First-principles data

Crystal  Symmetry  System  Functional  Remark  Result
ZrCuSiAs  P4/nmm  (1 0 0) surface, 5.5 Å thick film  r2SCAN meta-GGA  -  density of states within about 0.2 eV of the Fermi level 0.759 states/eV per atom
NbWS4  Cm  sheet, 1 monolayer  DFT-LDA  -  density of states within about 0.2 eV of the Fermi level 0.467 states/eV per atom
orthorhombic chromium monoboride  -  (0 0 1) surface, 7.3 Å thick film  WC  doubtful  density of states within about 0.2 eV of the Fermi level 1.007 states/eV per atom
cadmium(II) selenide  -  (110) film, around 8 angstroms thick, outermost selenium swapped out for tellurium  r2SCAN meta-GGA  -  density of states within about 0.2 eV of the Fermi level 0.227 states/eV per atom
Ni2GaAs  Pmc2_1  (0 1 0) surface, 5.8 Å thick film  DFT (PBE)  doubtful  density of states within about 0.2 eV of the Fermi level 0.616 states/eV per atom
CoPdNi  -  (11-20) film, about 8 Å thick  PW91  -  density of states within about 0.2 eV of the Fermi level 1.157 states/eV per atom; spin polarisation near the Fermi level -74.00 %; largest spin moment on one atom 2.045 μB
B2 AlPd  -  (1 1 0) surface, 4.3 Å thick film  PW91  -  density of states within about 0.2 eV of the Fermi level 0.434 states/eV per atom
zirconium mononitride  P6_3/mmc  -  revPBE  -  density of states within about 0.2 eV of the Fermi level 0.356 states/eV per atom; mean Fermi velocity 4.747 10⁵ m/s
YRu2Si2  I4/mmm  (1 0 0) surface, 4.1 Å thick film  DFT (PBE)  -  density of states within about 0.2 eV of the Fermi level 0.896 states/eV per atom
Ni3In2Sb2  Cm  (0 1 0) surface, 8.1 Å thick film  DFT (PBE)  -  density of states within about 0.2 eV of the Fermi level 0.561 states/eV per atom
ordered GaP0.5Sb0.5  R3m  (11-20) surface, 6.1 Å thick film  DFT (PBE)  doubtful  density of states within about 0.2 eV of the Fermi level 0.089 states/eV per atom
BaMn2P2  -  (101) film, about 7 Å thick, with Sb for the outermost P  DFT (PBE)  -  density of states within about 0.2 eV of the Fermi level 0.761 states/eV per atom; spin polarisation near the Fermi level -26.38 %; largest spin moment on one atom 2.890 μB
ordered W0.5Mo0.5Te2  Pmn2_1  sheet, 1 monolayer  DFT-LDA  -  density of states within about 0.2 eV of the Fermi level 0.194 states/eV per atom
eta-AuSn4  Ccce  (0 0 1) surface, 13.1 Å thick film  r2SCAN meta-GGA  -  density of states within about 0.2 eV of the Fermi level 0.475 states/eV per atom
hcp aluminium  P6_3/mmc  (0001) surface, 4.7 Å thick film  DFT (PBEsol)  doubtful  density of states within about 0.2 eV of the Fermi level 0.606 states/eV per atom
ordered NiGe0.5Si0.5  Pmn2_1  -  DFT (PBEsol)  -  density of states within about 0.2 eV of the Fermi level 0.311 states/eV per atom
orthorhombic nickel monogermanide  Pnma  (0 1 0) surface, 8.6 Å thick film  DFT-LDA  -  density of states within about 0.2 eV of the Fermi level 0.512 states/eV per atom
rutile vanadium(IV) oxide  -  (0 0 1) surface, 4.1 Å thick film  DFT-LDA  -  density of states within about 0.2 eV of the Fermi level 0.634 states/eV per atom
NiCuAl2  Cm  (0 1 0) surface, 7.3 Å thick film  BLYP  doubtful  density of states within about 0.2 eV of the Fermi level 0.405 states/eV per atom
Ni2AsBi  P-6m2  (11-20) surface, 7.6 Å thick film  DFT (PBE)  -  density of states within about 0.2 eV of the Fermi level 0.637 states/eV per atom
Ta2RuCo  P4/mmm  (1 1 0) surface, 8.5 Å thick film  DFT (PBEsol)  -  density of states within about 0.2 eV of the Fermi level 0.929 states/eV per atom
Ni3Cu3Al2  R-3m  (11-20) surface, 6.1 Å film  DFT (PBE)  -  density of states within about 0.2 eV of the Fermi level 0.596 states/eV per atom
CoNiSi4  R-3m  (11-20) surface, 9.4 Å thick film  rev-vdW-DF2  -  density of states within about 0.2 eV of the Fermi level 0.392 states/eV per atom
ZrTaC2  R-3m  (10-10) surface, 4.6 Å thick film  DFT (PBE)  -  density of states within about 0.2 eV of the Fermi level 0.628 states/eV per atom